Formula	Case	Functional	Remark	Result
fluorinated monoclinic ZrO2(-111), with 18.0 F per nm²	etch step *ZrF4 + HCl(g) → *ZrF4-Cl + H (on 1 O) (HCl splitting its H-Cl bond), at a site with one Zr that starts bonded to O at 1.97, O at 1.99, O at 2.24, F at 2.02, F at 2.07, F at 2.16 and F at 2.36 Å, 1.33 nm² cell	r2SCAN+rVV10	the saddle may be that of another motion; the surface is metastable, as it has a lower form; charges from the smooth valence density	Σq_Bader (gas-derived atoms, TS) 0.14 e
amorphous SiO2 with 1.4 free OH per nm²	etch step (*O)3Si(OH) + H2O(g) → (*O)2Si(OH)2 + *OH (H2O breaking the Si-O back bond, with a neighbouring group of the surface as the proton's relay), at the Si that starts bonded to O at 1.62, O at 1.64, O at 1.64 and O at 1.66 Å, whose 1.64 Å bond breaks, 1.45 nm² cell	r2SCAN+rVV10	one patch of a glass that a learned potential made; one site of one small amorphous model; other bonds change too; the product has a lower form; the surface is metastable, as it has a lower form; charges from the smooth valence density	Bader charge summed over all atoms from the incoming gas in the adsorbed-product configuration -0.10 e